DFT results

Calculations on an O atom (bonded to 2 In and 1 Ga; 3.91 Å from the defect) at interstitial H (charge +1; as a hydroxyl; nearest metals Ga at 2.4 Å, In at 2.7 Å, In at 2.8 Å, Ga at 3.1 Å and Ga at 3.3 Å) in non-crystalline In-Ga oxide of metal composition In:Ga = 1:1 with r2SCAN meta-GGA (remark: such values missed their lab check; a learned potential made the glass) yield a ¹⁷O quadrupole coupling constant (C_Q) of 4.93 MHz and an asymmetry parameter η of the electric field gradient tensor of 0.49.

With rev-vdW-DF2, we obtain for the conversion of Ta(N(CH$_3$)$_2$) to Ta plus N(CH$_3$)$_2$ (all adsorbed) on a TaSi$_2$(10$\bar{1}$2) slab terminated by Si atoms (remark: this method puts whole depositions too far uphill) a reaction energy E$_{rxn}$, non-interacting separate adsorbates of 0.64 eV.

With r2SCAN meta-GGA, we obtain for wz-AlN with Zr and compensating vacancies on 6.25% and 2.08% of the cation lattice sites, respectively ((0001) film, biaxial strain ε = +3%, one quasi-random cation arrangement in an Al$_{44}$Zr$_3$N$_{48}$ cell) (remark: not checked against measurements) a unit-cell parameter a of 3.247 Å and a c-axis lattice constant of 4.853 Å.

Calculations on the reaction HfCp(NMe2)3 → C11H22HfN3* + H* (by C-H scission; HfCp(NMe2)3 = (cyclopentadienyl)tris(dimethylamido)hafnium) at a full inhibitor layer of trichloro(propyl)silane (bound by Si(nPr)Cl3 → SiC3H7Cl2* + Cl*; 2.0 per nm²) on clean copper (111) surface (lateral cell area: 1.48 nm²) with rev-vdW-DF2//r²SCAN+rVV10 (remark: not checked against measurements; a product has no bond to the surface, and might desorb; the inhibitors move aside, over an unknown barrier) yield a reaction energy to the adsorbed products, relative to the separated reactants of -0.36 eV.

With RPBE + transition-state theory with r²SCAN vibrations, we obtain for NiAl$_3$ (No. 62) (off-stoichiometric, +0.2 at.% Ni) (remark: the same calculation in r2SCAN missed its lab check on diffusion in compounds; leaves out a mechanism that could be faster; a lower path may exist) a diffusion activation energy Q in the c direction at 300 °C for net transport of entire formula units (not tracer diffusion) of 1.60 eV, a lg(D$_{∥c}$/(cm²/s)) for net, non-tracer transport of complete formula units, T = 100 °C of -24.2, a lg(D$_{∥c}$/(cm²/s)) for net, non-tracer transport of complete formula units, T = 300 °C of -16.6 and a lg(D$_{∥c}$/(cm²/s)) for net, non-tracer transport of complete formula units, T = 400 °C of -14.5.

With rev-vdW-DF2, we obtain for Se-substitutional H in freestanding ML 1T-HfSe$_2$ a stable defect charge q (E$_F$ = midgap) of 1 e.

With RPBE, we obtain for a single Cu atom adsorbed on the Co(0001) surface at 1/4 ML I coverage (remark: the added element's arrangement is assumed) a shortest interatomic distance to Co at the equilibrium adsorption site (lowest in energy) of 2.54 Å, a z$_{ad}$ − z$_{top}$(clean) at the lowest-energy site of -0.21 Å, a Bader charge q in the most favorable site of 0.25 e and a magnitude of the Hirshfeld atomic spin population N↑ − N↓ of the adatom at the minimum-energy site of 0.01 μB.

With RPBE//r²SCAN+rVV10, we obtain for the reaction SiHCl3(g) → SiHCl2* + Cl* (dissociative adsorption; the two halves go to the two atoms of one dimer) at whichever two nearby dimer atoms give the lowest path (bare Si and bare Si) on clean Si(001)-2×1, strained by −1.5% in its plane (2.29 nm² cell) (remark: r2SCAN+rVV10 missed its lab check on barriers) an activation barrier from the adsorbed state of 0.25 eV, a TS energy vs. separated reactants of 0.41 eV, a reverse barrier height E$_b$,rev of 1.88 eV and an overall activation energy, largest rise from any state to a later one of 0.41 eV.

Calculations on a N substitutional on C paired with an As substitutional on Si in 4H-SiC (4H polytype, charge +1, spin 1/2, on the hexagonal site of C and the quasi-cubic site of Si, about Cs symmetry, nucleus: Si with 4 C at 1.88 Å, 3.03 Å from the atom with the most spin) with PBEsol on HSE06 geometries (remark: the isotropic part lacks core polarization) yield an isotropic ²⁹Si hyperfine parameter A$_{iso}$ of -15.9 MHz and an anisotropic ²⁹Si hyperfine constant b (A∥ = a + 2b) of -1.63 MHz.

Calculations on the reaction NbH3(cyclo[CCHCHCHCH])(Cp)* → NbH3(Cp)* + cyclo[CCHCHCHCH]* on Si-terminated NbSi2(10-12) with rev-vdW-DF2 yield a d$_{TS}$(Nb-C), breaking bond of 3.06 Å, a rigid-slab imaginary frequency at the first-order saddle point, given as a positive number of 124 cm-1, a Q$_{ads}$^TS (Bader, net) of -1.30 e and an E$_{ZPE}$(TS) − E$_{ZPE}$(IS) of -0.02 eV.

Calculations on the etch step (*Ge)GeF3 + HF(g) + H2O(g) → *GeH + GeF4(g) + H2O(g) (HF breaking the last Ge-Ge back bond, with H2O as the proton's relay; once the site has reacted with 2 HF) on Si$_{0.5}$Ge$_{0.5}$(100)-(2×1) with one H per dimer atom (lateral cell area of 1.22 nm²) with r²SCAN+rVV10 (remark: not checked against measurements; one random arrangement of the alloy) yield a total adsorption energy of both molecules before reaction, negative if bound of -1.02 eV, a net reaction energy including product desorption, relative to the separated reactants of 0.39 eV, an energy change from the separated reactants to the products as adsorbed, desorption not included of 0.10 eV and a ΔE$_{des}$ for both gaseous products of 0.29 eV.

With r²SCAN+rVV10, we obtain for the short-circuited Mo(110)/Pca2_1-Hf$_{0.5}$Zr$_{0.5}$O$_2$(001)/Mo(110) heterostructure (8 cation planes thick, ordered alloy, bcc Mo strained to fit the film, abrupt single-domain model, polarization counted from cubic fluorite, with Ta in place of all the outermost cations and 1/2 O added for each outermost cation at its top interface, polarized away from the top interface, planes counted from the interface that the polarization points away from) (remark: not checked against measurements) a Bader charge averaged over the cations in cation plane 7 of 2.66 e and a Bader charge averaged over the cations in cation plane 8 of 2.27 e.

Calculations on surface-bound CH$_3$O on the Al-terminated (001) plane of theta-phase CuAl$_2$ (simulation cell of 1.46 nm² in the surface plane) with RPBE//rev-vdW-DF2 (remark: not checked against measurements; the surface itself rearranges; may be far too high, as forms that rebuild the surface were set aside) yield a mean energy of formation per adspecies at a surface density of 9.6 nm⁻², relative to CH$_4$(g), H$_2$O(g) and H$_2$(g) of 0.69 eV and a mean energy of formation per adspecies at a surface density of 10.9 nm⁻², relative to CH$_4$(g), H$_2$O(g) and H$_2$(g) of 0.85 eV.

With LAK on r²SCAN geometries, we obtain for an O atom (bonded to 1 In, 1 Ga and 1 Zn; 3.31 Å from the defect) at interstitial H (charge -1; as H on metal; nearest metals Zn at 1.8 Å, In at 1.9 Å, Zn at 2.9 Å, Ga at 3.0 Å and Zn at 3.2 Å) in amorphous In-Ga-Zn oxide (In:Ga:Zn = 1:1:2) (remark: such values missed their lab check; a learned potential made the glass; usually not the lowest form at this charge) a ¹⁷O quadrupole coupling constant (C_Q) of 4.57 MHz.

Calculations on AlCl2/IrAl(110) with mixed Al/Ir termination with rev-vdW-DF2 yield a total net Bader charge summed over the adsorbate atoms of 0.50 e, a work function change upon adsorption at one adsorbate per 1.02 nm² of 0.48 eV and a maximum harmonic vibrational wavenumber of the adsorbate of 520 cm-1.

With r²SCAN-D4//ωB97X-D3(BJ), we obtain for the MoF$_3$(OH) + F channel of gas-phase MoF$_4$(OH) dissociation (remark: not checked against measurements) a bond dissociation energy at 0 K of 4.64 eV.

Calculations on the reaction Ru(EtCp)2* → Ru(cyclo[C(CHCH3)CHCHCHCH])(EtCp)* + H* on Ru(0001) precovered with 5.0 O per nm² (1.59 nm² cell) with optB88-vdW//rev-vdW-DF2 (remark: the same calculation in rev-vdW-DF2 missed its lab check on clean surfaces' barriers; the barrier may be too high, as the path starts above the reactants' lowest state) yield an E$_{TS}$ − E$_{IS}$, with the adsorbed reactant as initial state of 0.81 eV and a ΔE$_{TS}$ relative to the clean surface (gas-phase reference for both) of 0.26 eV.

With ωB97M-V//ωB97X-D3(BJ), we obtain for gaseous Al(tBu)2⁺ (cation of: bis(tert-butyl)aluminium) a ground-state spin multiplicity (2S + 1) of 1.

With transition-state theory on r²SCAN+rVV10, we obtain for the reaction SiH2(NEt2)2 → SiH(NEt2)2* + H* (SiH2(NEt2)2 = bis(diethylamino)silane) at a full inhibitor layer of (dimethylamino)trimethylsilane (bound by SiMe3(NMe2) → SiC5H14N* + ½ H2; 2.0 per nm²), less one molecule per cell, on bare Mo(110) (1.54 nm² cell, gas at 10 Pa) (remark: not checked against measurements; with estimated vibrations) an activation energy of the reaction from the adsorbed state, from the local Arrhenius slope at 250 °C of 0.14 eV, a log10 of the prefactor of the reaction from the adsorbed state in s⁻¹ at 250 °C of 13.1, a lg(k/s⁻¹) for the reaction starting from the adsorbed state, 250 °C of 11.7, a log10 of the back-reaction rate constant in s⁻¹ at 250 °C of 9.2 and a log10 of the reactive sticking probability at 250 °C of 0.0.

Calculations on a La monovacancy in hexagonal La$_2$O$_3$ (charge -2, spin 1/2, about Cs symmetry, nucleus: La with 7 O at 2.29 to 2.93 Å, 4.86 Å from the atom with the most spin) with PBEsol on HSE06 geometries (remark: this charge is never the stable one; the state is in doubt) yield an atomic spin population (Voronoi partitioning) of 0.015 electrons.

Calculations on an isolated pair of neutral C and Ir atoms (lowest electronic state found, relative to the separate atoms) with scalar-relativistic CCSD(T) (remark: not checked against measurements) yield an interaction energy at a separation of 0.2 Å of 7284.4 eV, an interaction energy at a separation of 0.25 Å of 4468.0 eV, an interaction energy at a separation of 0.3 Å of 2920.9 eV, an interaction energy at a separation of 0.35 Å of 1967.8 eV, an interaction energy at a separation of 0.4 Å of 1360.7 eV and an interaction energy at a separation of 0.45 Å of 967.6 eV.

With PBE0-D3(BJ) on r²SCAN+rVV10 geometries, we obtain for the reaction Si-N + H2S → Si-SH + H-N of one molecule with one Si-N bond in hydrogenated amorphous silicon carbonitride (a-SiCN:H, 39 at.% H, Si$_{36}$N$_{22}$C$_{28}$H$_{54}$ cell) (site-averaged over 3 representative bonds) (remark: barely checked against measurements; the glass is a bond-switching model; probably about 0.2 eV too low, to judge by coupled cluster on molecules; many such bonds gave no path; at some sites the attacked bond doesn't fully break) an activation barrier ΔE‡ referenced to the molecule's most stable precursor state at the bond of 1.70 eV.

With rev-vdW-DF2, we obtain for Al(C$_2$H$_5$)$_2$Cl* → Al(C$_2$H$_5$)Cl* + C$_2$H$_5$* on Al/Co-terminated CoAl(110) (remark: this method missed its lab check) an E$_{TS}$ − E$_{IS}$, with the adsorbed reactant as initial state of 0.01 eV and a transition-state level on the energy profile, with the gas-phase reactant as zero of -1.76 eV.

Calculations on the reaction N2H4* + F* → NH2NH* + HF* on Ir(111) precovered with 7.8 F per nm² (1.03 nm² cell) with harmonic transition-state theory on RPBE//rev-vdW-DF2 (remark: a lower minimum lies just before the saddle; may be too fast, as any rise to the separated fragments isn't counted) yield a lg(k$_f$/s⁻¹) at 200 °C, site-normalised, unit coverages of 8.0, a lg(k$_f$/s⁻¹) at 300 °C, site-normalised, unit coverages of 8.9 and a lg(k$_f$/s⁻¹) at 400 °C, site-normalised, unit coverages of 9.6.